DFT results

* gaseous WCp⁺, quintet, cation of: (cyclopentadienyl)tungsten: PBE0-D3(BJ)//ωB97X-D3(BJ) (remark: a ground state's spin is unsure; the ion may have a lower form) E(triplet) − E(quintet) 0.09 eV
* 4H-SiC, iridium at the carbon position, 4H, C(k) site, q = +1, defect concentration 1×10²⁰ cm⁻³, free-carrier scattering neglected, directionally averaged: HSE06 (partly with r2SCAN force constants) + T-matrix and Boltzmann transport (remark: the same calculation in r2SCAN missed its lab check on dopants that give free carriers; the defect's scattering is probably a little low; from a small supercell, whose images affect the defect strongly) κL (300 K, boundary MFP 20 nm) 25.3 W/m·K, κL (300 K, boundary MFP 100 nm) 55.0 W/m·K, κL (300 K, boundary MFP 1000 nm) 91.9 W/m·K
* rock-salt TiN, oxygen at the nitrogen position: r2SCAN (remark: not checked against measurements) trace of the relaxation volume tensor 0.9 Å^3, formation energy sensitivity to equibiaxial tensile strain in the (001) plane, ∂E_form/∂ε -26 meV/%, slope of defect formation energy vs. axial tensile strain, uniaxial stress in the [100] direction -11 meV/%
* α-PbO2-structured TiO2 with 2 Ti replaced by Al and 2 O replaced by Cl in a cell of 8 formula units, lowest in energy of the arrangements tried, relaxed to σij = 0, P-1 space group: HSE06 on r2SCAN+rVV10 geometries (remark: not checked against measurements; the α-PbO2-type cell is partly reconstructed; the α-PbO2-type cell's phonons weren't tested) theoretical bandgap 4.07 eV
* gas-phase dissociation Zr(CF3)(OMe)3⁻ → Zr(CF3)(OMe)2 + OCH3⁻: ωB97M-V//ωB97X-D3(BJ) (remark: not checked against measurements) 0 K dissociation energy 3.70 eV
* tetragonal (P42/nmc) ZrO2 with La on 6.25% of the cation sites and compensating vacancies on 1.56% of the O sites, clamped to the polar phase's (111) plane at +1% biaxial strain, in its own lowest orientation, one quasi-random Zr30La2O63 cell: r2SCAN+rVV10 mass density ρ 6.028 g/cm³, effective polar phonon frequency 209 1/cm
* gaseous WF6(PMe3), name: hexafluoro(trimethylphosphine)tungsten: binary-encounter-Bethe (BEB) theory on Hartree-Fock orbitals with an ωB97M-V threshold (remark: not checked against measurements; Hartree-Fock's electronic state may differ from DFT's) total ionisation cross section σ_ion for 12 eV electrons 0.176 Å², total ionisation cross section σ_ion for 15 eV electrons 0.588 Å², total ionisation cross section σ_ion for 20 eV electrons 2.97 Å², total ionisation cross section σ_ion for 30 eV electrons 9.21 Å², total ionisation cross section σ_ion for 50 eV electrons 15.8 Å², total ionisation cross section σ_ion for 70 eV electrons 18.2 Å²
* underdense amorphous InGaZnO4 of density 5.53 g/cm³, O atom (bonded to 1 In and 3 Zn; 2.84 Å from the defect) at an O vacancy (charge 0; the missing O was bonded to 1 In, 1 Ga and 1 Zn; nearest metals Zn at 2.2 Å, In at 2.2 Å, Ga at 2.6 Å, Zn at 3.2 Å and Zn at 3.3 Å): r2SCAN (remark: not checked against measurements; a learned potential made the glass; it may ionize in a larger cell; with the core hole its sign may differ) initial-state O 1s binding energy relative to the average for oxygen in the defect-free film 0.11 eV, O 1s BE shift (initial state only, same atom, defective minus pristine) 0.16 eV
* the reaction CH2NH2* → CHNH2* + H* on RhAl(110): non-spin-polarized r2SCAN+rVV10//rev-vdW-DF2 in VASP (remark: the same calculation in rev-vdW-DF2 missed its lab check; these minima needn't be the lowest) Ea (forward, from the last local minimum before the TS) 0.565 eV, transition-state energy relative to the local minimum just after it on the reaction path 0.425 eV
* In-Ga-Zn oxide (amorphous, 2:1:2 metal atomic ratio), Zn atom (neighbours O at 1.89, 2.00, 2.01 and 2.13 Å; nearest metal Zn at 2.99 Å; 3.56 Å from the defect) at interstitial H (charge +1; as a hydroxyl; nearest metals Ga at 2.3 Å, Zn at 2.5 Å, In at 2.5 Å, Ga at 2.6 Å and Zn at 2.9 Å): HSE06 ΔSCF on r2SCAN geometries (remark: not checked against measurements; a learned potential made the glass; without the cell's charged background, about 0.2 eV higher per unit of positive charge) EB(Zn 2p) − ⟨EB(Zn 2p, defect-free film)⟩ 0.22 eV
* wurtzite Al0.67Sc0.33N with Ga on 8.33% of the cation sites, (0001) film at +1% biaxial strain, one quasi-random Al28Sc16Ga4N48 cell, uniform polarization reversal through the layered hexagonal structure: LDA Ps along c (ΔP/2) 102.1 μC/cm²
* amorphous SiO2 surface bearing 4.1 OH groups per nm², reaction O-[C5H13O2Si]* + Hf(OtBu)4 → O-Hf(OtBu)3* + [C5H13O2Si]OtBu (Hf(OtBu)4 = tetrakis(tert-butoxo)hafnium) at a full inhibitor layer of trimethoxy(propyl)silane (bound by Si(nPr)(OMe)3 + H* → SiC5H13O2* + CH4O; 2.8 per nm²), less one molecule per cell,, in-plane cell area 1.45 nm²: optB88-vdW//r2SCAN+rVV10 (remark: not checked against measurements; one patch of a glass that a learned potential made; the slab has a lower form) final-state energy with products adsorbed, relative to reactants at infinite separation -0.01 eV